DFT results

Q: What does r2SCAN+rVV10 give for the band of the Al-O stretch of O bonded to Al and Mo (mixed with the Mo-O stretch of O bonded to Al and Mo; the lower in wavenumber of 2 such; one mode per cell) at the reacting site after the step MoO2Cl2 → MoO2Cl* + Cl* on clean (111) surface of aluminum (cell area 1.1 nm²) (remark: such values missed their lab check in r2SCAN+rVV10; the product may have lower forms)?
A: The harmonic wavenumber is 572 cm-1.

Task: estimate the PBE0-D3(BJ)//ωB97X-D3(BJ) result for the gas-phase abstraction Rh(EtCp)(CO)2 + NH2 → Rh(cyclo[C(CHCH3)CHCHCHCH])(CO)2 + NH3 (remark: the same calculation in ωB97M-V missed its lab check on transition metals' reaction enthalpies).
Answer: reaction enthalpy at 298 K -84.6 kJ/mol

Q: What does harmonic transition-state theory on optB88-vdW//rev-vdW-DF2 give for the reaction Pt(CH3)3(Cp)* → Pt(CH3)2(Cp)* + CH3* on Si-terminated PtSi(011) (axes b < a < c) precovered with 17.7 Pt per nm² (1.58 nm² cell) (remark: the same calculation in rev-vdW-DF2 missed its lab check on clean surfaces' barriers; the barrier may be far too high, as the path may not begin at the reactant's lowest pose; may be too fast, as any rise to the separated fragments isn't counted)?
A: The log10 of the reaction probability per collision from the gas (300 °C) is 0.0.

Q: What does r²SCAN give for an indium–copper defect pair (In_Hf–Cu_i) in monoclinic hafnium oxide (P2_1/c, No. 14) (charge +2, atom: Cu with 4 O at 1.82 to 1.84 Å, 1 In at 2.56 Å and 1 Hf at 2.59 Å, part of the defect)?
A: The Bader charge of Cu (ground state) is 1.15 e.

Task: estimate the r2SCAN with HSE06 band edges result for substitutional erbium on the indium site in hexagonal indium nitride (remark: this method missed its lab check).
Answer: only stable charge 0.00 e

Q: What does ωB97M-V/SMD//B3LYP-D4 give for the aqueous cleavage of the Si-N bond of Si(NH2)2(OH)-NH2 (a cluster model of silicon nitride) by HO2⁻ (keeping its O-O bond) (3 further explicit waters, etchant at 1 mol/L, associative path) (remark: this method missed its lab check; ωB97M-V's Si-N barriers are far below those from measured etch rates)?
A: The gas-phase electronic part of the Gibbs energy barrier at 25 °C is -58.4 kJ/mol, the continuum solvation part of the Gibbs energy barrier at 25 °C is 35.1 kJ/mol, the zero-point part of the Gibbs energy barrier at 25 °C is 10.3 kJ/mol, the thermal enthalpy part of the Gibbs energy barrier at 25 °C is -1.6 kJ/mol and the entropic (-TΔS) part of the Gibbs energy barrier at 25 °C is 52.8 kJ/mol.

Q: What does harmonic transition-state theory on r2SCAN+rVV10//rev-vdW-DF2 give for the reaction Ni(CH3N(CH3)CH2C(CH3)O)(dmap)* → Ni(dmap)* + CH3N(CH3)CH2C(CH3)O* on Ni-terminated δ-Ni2Si(100) (axes b < a < c) (dmap: 1-dimethylamino-2-propoxide) (remark: the same calculation in rev-vdW-DF2 missed its lab check on barriers)?
A: The log10 of the forward rate constant in s⁻¹ (200 °C) is 7.9, the log10 of the forward rate constant in s⁻¹ (300 °C) is 8.9, the log10 of the forward rate constant in s⁻¹ (400 °C) is 9.6 and the log10 of the backward rate constant in s⁻¹ (300 °C, per site at unit coverages) is 4.1.

Task: estimate the r2SCAN on HSE06 geometries result for a germanium–carbon defect pair (Ge_C–C_i) in cubic carbon (Fd-3m, No. 227) (charge +1, spin 1/2, about C1 symmetry, nucleus: C with 3 C at 1.52 Å and 1 Ge at 1.81 Å, 4.12 Å from the atom with the most spin).
Answer: net spin on the atom (in its Voronoi cell) 0.021 electrons